Computed values

formula & symmetry & system & functional & remark & result \\
\hline
LiZnF$_{3}$ & No. 63 & at 16 GPa & PBEsol+D3(BJ) & - & mean atomic volume 8.6 Å^3/atom \\
SnGeSi$_{2}$O$_{8}$ & No. 143 & at 2 GPa & MACE-MPA-0+D3(BJ) (machine-learned potential) & - & mean atomic volume 17.3 Å^3/atom \\
LuGaO$_{3}$ & No. 194 & -1.6% biaxial strain in the (11-20) plane & GGA-PBE & - & average in-plane stress (tensile positive) -4.205 GPa \\
Cu3NbSe2S2 & Cmm2 & - & GW (G₀W₀@PBE) & - & calculated band-gap energy 2.35 eV \\
Ga$_{6}$P$_{5}$As & No. 25 & +1.6% biaxial strain in the (100) plane, other dimensions held & HSE06@PBE & - & calculated band-gap energy 1.72 eV \\
ordered In$_{0.5}$Ga$_{0.5}$Se & - & freestanding sheet, +3.2% uniaxial strain along a shortest lattice vector, other dimensions held & GGA-PBE & - & strain energy 5.385 meV per atom; 2D uniaxial stress σ (positive in tension) 1.673 N/m \\
BaSrRu2O6 & Amm2 & - & LDA & - & electronic DOS in a window of about ±0.2 eV centered on the Fermi energy 0.628 states/eV per atom \\
VFeC & No. 156 & +1.6% uniaxial strain along [0001], other dimensions held & GGA-PBEsol & doubtful & net magnetic moment μ 0.39 μB per atom \\